DFT results

crystal & system & functional & remark & indium 3d core-level binding energy minus its mean value in the film without defects [eV] \\
\hline
low-density amorphous InGaZnO$_{4}$ (5.53 g/cm³) & In atom (with a share of the trapped electrons; neighbours O at 2.14, 2.18, 2.18 and 2.59 Å; nearest metal Zn at 2.64 Å; 2.88 Å from the defect) at an O vacancy holding one H (charge -1; as H on metal; the missing O was bonded to 1 Ga and 2 Zn; nearest metals Ga at 1.8 Å, Zn at 2.1 Å, Zn at 2.6 Å, In at 2.9 Å and Ga at 3.1 Å) & r2SCAN ΔSCF & not checked against measurements; a learned potential made the glass; the structure isn't a minimum in HSE06; it may ionize in a larger cell; metals trap two of the electrons, and in HSE06 such forms are almost never as stable as charge +1; includes a lasting rearrangement of the glass; without the cell's charged background, about 0.2 eV higher per unit of positive charge & -0.69 \\